{"formula": "the reaction AlCl2* → AlCl* + Cl* on Rh(211)", "xc": "harmonic transition-state theory on rev-vdW-DF2", "remark": "this method missed its lab check on barriers", "log10 of the rate constant of the forward reaction in s⁻¹ at 200 °C": 12.2, "log10 of the rate constant of the forward reaction in s⁻¹ at 300 °C": 12.2, "log10 of the rate constant of the forward reaction in s⁻¹ at 400 °C": 12.3, "log10 k_b (s⁻¹ per site, unit coverages) at 300 °C": 8.5}